r2SCAN molecular dynamics gives the recoil ejection of HfCl from the surface of amorphous HfO2 initially with 6.7 OH per nm², after 3.3 per nm² of the OH were replaced with Cl (HfCl (bridging ligands included) kicked normal to and out of the surface, 5 Hf-O, 1 Hf-Cl and 1 Cl-Hf bonds to the surface, Hf lying 3.39 Å below the top atom, 1.19 nm² lateral cell, 0 K) (remark: not checked against measurements; may be off, as the trajectory didn't conserve energy well; it passes close to another atom; a learned potential made the glass; the threshold for a recoil of one of its atoms alone could be quite different) a recoil ejection threshold for Hf leaving as HfCl2(OH)2 of 13.9 eV.
r2SCAN molecular dynamics gives the recoil ejection of CuCl from the surface of pristine Cu(110) after an uptake of 8.4 Cl atoms nm⁻² (CuCl kicked as a unit along the outward surface normal, shared ligands included, bound by 7 Cu-Cu, 1 Cu-Cl and 2 Cl-Cu bonds, Cu 1.82 Å below the topmost atom, 0.72 nm² supercell, T = 0 K) (remark: this method missed its lab check on differences between elements' cohesive energies; it probably has to squeeze past another atom; the threshold for a recoil of one of its atoms alone could be quite different) a threshold energy for recoil ejection of 5.45 eV and a ratio of threshold recoil energy to frozen-atom removal energy of 1.36.
r2SCAN molecular dynamics gives the recoil ejection of Ir from the surface of pristine iridium (100) surface (0 K, 1.18 nm² cell, outermost Ir kicked outward along the normal, 8 Ir-Ir bonds to the surface) (remark: this method missed its lab check on differences between elements' cohesive energies) a threshold energy for recoil ejection of 8.57 eV and a ratio of threshold recoil energy to frozen-atom removal energy of 1.07.
r2SCAN molecular dynamics gives the recoil ejection of AlCl2 from the surface of initially bare Al(100), then modified (added Cl: 6.3 per nm²) (kick along the outward normal to the group AlCl2 as a whole, which has 2 Al-Cl bonds to the surface and whose Al lies 1.81 Å below the highest atom, 1.27 nm² cell at 0 K) (remark: this method missed its lab check on differences between elements' cohesive energies; the threshold for a recoil of one of its atoms alone could be quite different) a recoil ejection threshold for Al leaving as AlCl3 of 2.73 eV.
r2SCAN molecular dynamics gives the recoil ejection of Hf from the surface of clean HfN(100) (Hf knocked outward at 0° to the surface normal, starting 0.14 Å below the highest atom, 5 Hf-N bonds to the substrate, 0.82 nm² supercell at 0 K) (remark: not checked against measurements) a threshold energy for recoil ejection of 10.0 eV and a ratio of threshold recoil energy to frozen-atom removal energy of 1.06.
r2SCAN molecular dynamics predicts that the recoil ejection of H from the surface of hydrogen-terminated silicon (111) surface (one H per topmost atom) after uptake of 5.2 HCl per square nanometer (H bonded to 1 surface Si atom and 2.27 Å lower than the highest atom, initial velocity along the outward normal, 1.15 nm² supercell, T = 0 K) (remark: this method missed its lab check on differences between elements' cohesive energies) has a threshold energy for recoil ejection of 4.13 eV and a ratio of threshold recoil energy to frozen-atom removal energy of 1.12.
r2SCAN molecular dynamics predicts that the recoil ejection of Sr from the surface of bare tetragonal SrTiO3(001), TiO2-ended (Sr knocked outward at 0° to the surface normal, starting 1.85 Å below the highest atom, 12 Sr-O bonds to the substrate, 1.21 nm² supercell at 0 K) (remark: not checked against measurements; it probably has to squeeze past another atom) has a threshold energy for recoil ejection of 21.2 eV and a ratio of threshold recoil energy to frozen-atom removal energy of 1.94.
r2SCAN molecular dynamics gives the recoil ejection of N from the surface of β-Si3N4(10-10) with 4.5 NH2 and 4.5 NH per nm² (kick along the outward normal to the N atom, which has 3 N-Si bonds to the surface and lies 2.70 Å below the highest atom, 1.32 nm² cell at 0 K) (remark: not checked against measurements; it passes close to another atom) a threshold energy for recoil ejection of 17.2 eV and a ratio of threshold recoil energy to frozen-atom removal energy of 1.54.
r2SCAN molecular dynamics predicts that the recoil ejection of Cl from the surface of Mo(110), with half a layer of O in threefold hollows (2×1), then modified (added Cl: 3.6 per nm²) (outermost Cl atom with 3 Cl-Mo bonds to the surface, recoil along the outward surface normal, 1.12 nm² cell, 0 K) (remark: this method missed its lab check on differences between elements' cohesive energies) has a threshold energy for recoil ejection of 4.16 eV and a ratio of threshold recoil energy to frozen-atom removal energy of 1.02.
r2SCAN molecular dynamics gives the recoil ejection of WH from the surface of initially bare W(110), then modified (added H: 4.7 per nm²) (kick along the outward normal to the group WH as a whole with ligands that it shared with its neighbours, which has 10 W-W, 1 W-H and 2 H-W bonds to the surface and whose W lies 1.11 Å below the highest atom, 0.85 nm² cell at 0 K) (remark: this method missed its lab check on differences between elements' cohesive energies; it probably has to squeeze past another atom) a threshold recoil energy (at which the W leaves as W) of 11.1 eV.
r2SCAN molecular dynamics gives the recoil ejection of H from the surface of trigonal α-quartz SiO2 (0001), bare and siloxane-reconstructed, then loaded with HCl at 3.5 per square nanometre (H recoil perpendicular to and away from the surface, outermost site, 1 H–O surface bond, cell area 1.44 nm², 0 K) (remark: not checked against measurements) a threshold energy for recoil ejection of 5.75 eV and a ratio of threshold recoil energy to frozen-atom removal energy of 1.06.
r2SCAN molecular dynamics gives the recoil ejection of AlF2 from the surface of HF-modified (7.2 nm⁻²) reconstructed a-Al2O3 surface with OH (AlF2 pushed outward along the surface normal as a whole, 1 Al-O and 2 Al-F bonds to the substrate, Al 1.99 Å under the highest atom, 1.11 nm² surface cell, 0 K) (remark: not checked against measurements; it probably comes clear as an ion, and the cost of making it neutral is counted; may be off, as the trajectory didn't conserve energy well; a learned potential made the glass; the threshold for a recoil of one of its atoms alone could be quite different) a recoil ejection threshold for Al leaving as AlF3 of 11.0 eV.
r2SCAN molecular dynamics predicts that the recoil ejection of Si from the surface of bare C54-TiSi2(001) (kick 25° from the outward normal at a random open azimuth to the Si atom, which has 4 Si-Ti and 3 Si-Si bonds to the surface and is outermost, 1.57 nm² cell at 0 K) (remark: not checked against measurements; a weaker kick sends it skimming sideways, and might free it in the end) has a threshold energy for recoil ejection of 7.74 eV and a ratio of threshold recoil energy to frozen-atom removal energy of 1.43.